Computed values

compound & symmetry & theory & R(450 nm) [%] & R(550 nm) [%] & R(633 nm) [%] & R(650 nm) [%] \\
\hline
Au$_{2}$SbTb$_{5}$ & I4/mcm, #140 & r²SCAN & 39 & 47 & 51 & 53 \\
Mg$_{3}$Sr$_{4}$Zn$_{2}$ & C2/m, #12 & r²SCAN & 60 & 68 & 71 & 71 \\